The Na_Pt defect in Cu3Au-type VPt3 (1 out of 24) was studied in DFT-r2SCAN, where its unit-cell parameter a equals 3.903 Å, its average bond length at the dopant site (12 nearest neighbors) equals 2.777 Å and its volume change per atom equals 0.347 %.

Within DFT-HSE06, the neutral V_In defect (site 1 of 3) in In5 Sc3 (Cmmm) (32-atom supercell, Sc-rich conditions) (remark: doubtful: it includes the strain energy of another functional's geometry) is found to have a formation enthalpy of 0.21 eV.

the Al4 Cr1(110) surface (I4/m) (d_slab = 9.1 Å) was studied in DFT-HSE06 (remark: doubtful), where its work function φ equals 4.24 eV.

Within DFT-PBEsol, Ag1 Br6 K2 Ni1 (R-3) is found to have a ΔH_f of -1.02 eV atom⁻¹.

Within DFT-r2SCAN, Ba2 Hg1 In1 (Immm) is found to have an elastic stiffness coefficient c33 of 39.05 GPa, an elastic stiffness coefficient c44 of 18.78 GPa, a polycrystalline Poisson's ratio ν (Hill average) of 0.261, a polycrystalline P-wave velocity of 2.611 km/s, a shear sound speed (polycrystalline) of 1.486 km/s and a Debye temperature from elastic constants of 146.8 K.

The neutral V_Pd defect in Ag3 Pd1 Sb4 Sr2 (P-4m2) (40-atom supercell) was studied in TASK, where its DOS near E_F (about ±0.4 eV) equals 0.359 states/eV per atom.

The neutral V_Te defect (site 3 of 5) in Cu4 Ga1 Te5 (Cm) (vs. pure elements, 30 atoms/cell) was studied in r²SCAN+SOC (remark: doubtful: it includes the strain energy of another functional's geometry), where its formation enthalpy equals 1.45 eV.

Ag7 Au1 Hf1 (Imm2) was studied in MACE-MPA-0 (machine-learned potential), where its ΔH_f equals -0.01 eV atom⁻¹.